gaseous HfCl4(NCMe), name: (acetonitrile)tetrachlorohafnium / ωB97M-V//ωB97X-D3(BJ) / energy of the relaxed, rearranged anion relative to the anion at the neutral geometry: -1.00 eV
gaseous NbCl4(OtBu), name: (tert-butoxo)tetrachloroniobium / ωB97M-V//ωB97X-D3(BJ) / E(anion//anion) − E(anion//neutral): -0.38 eV